First-principles data

Task: estimate the rSCAN result for SnFe₂BaO₆ (P4/mmm, #123) (remark: doubtful).
Answer: density of states within about 0.2 eV of the Fermi energy 0.349 states/eV per atom

Task: estimate the DFT-r2SCAN result for Sr2Ca2Sb2Te (I4/mmm).
Answer: E_form -1.1 eV/atom

Task: estimate the DFT-r2SCAN result for LiSb₃O₄Br₂ (Amm2, #38) (same cell size and shape as LiSb₃O₄Cl₂).
Answer: incompressibility 75 GPa

Task: estimate the rVV10 result for SiS₂ (P2₁/c, #14).
Answer: minimum optical phonon frequency ω_min at the Γ point (imaginary modes negative) 26.29 cm⁻¹

Q: What does r²SCAN+rVV10 give for Ba2ZnS3 (Pnma)?
A: The CBM effective mass is 0.56 m0.

Task: estimate the DFT (LDA) result for Cd3HgZn3S7 (R3m).
Answer: E_form -0.7 eV/atom

Task: estimate the LDA (VWN) result for PbPdS₄ (P2/m, #10).
Answer: density of states within about 0.2 eV of the Fermi energy 0.352 states/eV per atom

Q: What does DFT-HSE06 give for AlLiO₂ (P6₃/mmc, #194) (at 12 GPa)?
A: The volume change is -6.754 %.

Q: What does GW (G0W0@r²SCAN) give for MnTlAgTe₂ (F222, #22) (at 1.5 GPa)?
A: The calculated bandgap is 1.4 eV.

Q: What does DFT-r2SCAN give for Sr2CaBi2 (Cmc21) (+1% biaxial strain in the (001) plane) (remark: doubtful: it relaxed to a cell whose proportions differ from the given one's by over 8%)?
A: The calculated minimum vertical band gap is 1.103 eV.

Q: What does Stillinger-Weber (force field) give for Zn₃SSeTe (Imm2, #44) (+3% uniaxial strain parallel to [010])?
A: The atomic volume is 24 Å3/atom.

Task: estimate the DFT-r2SCAN result for Co₂FeMnSi₂ (Pmc2₁, #26).
Answer: density of states within about 0.4 eV of the Fermi energy 0.523 states/eV per atom, spin polarization around the Fermi energy -49.73 % and maximum local spin moment 3.220 μ_B

Task: estimate the TASK result for HfSrGe₂O₆ (F4̄3m, #216) (remark: doubtful).
Answer: directionally averaged hole effective mass (harmonic mean) 1.310 m0

Q: What does rev-vdW-DF2 give for SrAt₂ (P3̄m1, #164) (same cell size and shape as CaAt₂)?
A: The C33 is 34.47 GPa, the C44 is 10.38 GPa and the VRH Poisson's ratio is 0.318.

Task: estimate the DFT-HSE06 result for BiSnS (C2/m, #12).
Answer: density of states within about 0.2 eV of the Fermi energy 0.142 states/eV per atom

Task: estimate the WC result for TaMoW2Co8 (P3m1) (remark: doubtful: the average over energy may be far from the value at the Fermi level itself, and can even change the other way).
Answer: density of states within about 0.4 eV of the Fermi energy 1.466 states/eV per atom

Q: What does TM give for PbGeAs₂ (I4̄2d, #122) (at 3 GPa) (remark: doubtful: it relaxed to a cell whose proportions differ from the given one's by over 8%)?
A: The atomic volume is 23 Å3/atom.

Task: estimate the DFT-HSE06 result for Cd2Sn2ZnSe5 (R3m) (at 1.5 GPa).
Answer: density of states within about 0.2 eV of the Fermi energy 0.049 states/eV per atom

Q: What does GW (G0W0@HSE06) give for CdPb₃Se₄ (Amm2, #38) (at 2 GPa)?
A: The lowest photon energy hν with α ≥ 10 μm⁻¹ is 1.951 eV, the reflectance (589 nm) is 46.77 %, the n(589 nm) is 5.175, the n(193 nm) is 1.183 and the k at 193 nm is 1.972.

Task: estimate the PET-OMat-S (machine-learned potential) result for Ni₄Co (Immm, #71).
Answer: polycrystalline shear modulus in the Voigt-Reuss-Hill approximation 96.79 GPa, polycrystalline Young's modulus (Hill) 249.7 GPa, VRH Poisson's ratio 0.290, longitudinal sound velocity vl (polycrystalline) 6.013 km/s, vt (polycrystal) 3.269 km/s and elastic Debye temperature θD 491.7 K

Q: What does DFT-PBEsol give for NiCoTi₆ (P6̄m2, #187)?
A: The reflectance (589 nm) is 56.99 %, the n(589 nm) is 3.812, the k at 589 nm is 3.506, the n(193 nm) is 0.894 and the k at 193 nm is 1.990.

Task: estimate the DFT-HSE06 result for SnPb₄Se₃Te₂ (I4mm, #107) (-1% biaxial strain parallel to (001)).
Answer: a-axis lattice constant 4.408 angstrom, c-axis length 31.64 angstrom, crystal density 7.777 g/cm³, avg. NN distance rNN 2.998 angstrom, minimum first-shell coordination distance d_min of Pb 2.951 angstrom and longest Pb bond length in the first coordination shell 3.545 angstrom

Task: estimate the DFT (LDA) result for AlNi₂Ti (P4/mmm, #123) (remark: without LO-TO splitting).
Answer: maximum zone-center phonon frequency (no LO-TO splitting) 369 cm⁻¹

Q: What does HSE06+D3(BJ) give for C3H20N4Se10 (Fmm2)?
A: The calculated minimum vertical band gap is 1.956 eV.

Task: estimate the DFT-r2SCAN result for Be₃Hg₂Se₃Te₂ (Cm, #8) (-1% uniaxial strain parallel to [010]).
Answer: CBM effective mass 0.15 m0

Q: What does HSE06@PBE give for a sheet of CdCl2?
A: The calculated minimum vertical band gap is 5.289 eV.

Q: What does rVV10 give for Nb₂PdS₆ (C2/m, #12) (+1% uniaxial strain parallel to [010])?
A: The density of states within about 0.2 eV of the Fermi energy is 0.157 states/eV per atom, the E_strain is 0.896 meV/atom and the applied uniaxial stress (σ > 0 for tension) is 1.487 GPa.

Q: What does PET-OMat-S (machine-learned potential) give for Cu₈Ag (P3̄1m, #162)?
A: The atomic volume is 13 Å3/atom.

Q: What does DFT-PBEsol give for CdHgZn3Se5 (Imm2) (+2% biaxial strain in the (001) plane)?
A: The calculated bandgap is 0.4 eV.

Q: What does DFT-r2SCAN give for ordered LaZnSi₀.₂₅Ge₀.₇₅ (C2, #5)?
A: The E_form is -0.7 eV/atom.

Experiment gives HgSe (F-43m) a formation enthalpy of -10.4 kcal/mol (298 K).
Task: estimate the DFT (LDA) result for rock salt HgSe (Fm3̄m, #225) (NaCl-type starting structure).
Answer: E_form -0.1 eV/atom

Q: What does DFT-HSE06 give for CdSrCs₂Sb₂ (P4̄m2, #115)?
A: The atomic volume is 42 Å3/atom.